First-principles data

HSE06 hybrid DFT run on Al2In2PAs3 in Amm2, Sn_{As} center (site 1 of 2), 1 out of 12 (remark: doubtful: the moment doesn't fit the electron count, so bands are partly filled on this k-mesh) finished: computed maximum gap around the Fermi energy = 0.424 eV, computed electronic gap between occupied and empty levels = 0.000 eV, net spin magnetization integrated over the cell = 0.750 Bohr magnetons, max. atomic spin moment ms = 0.118 Bohr magnetons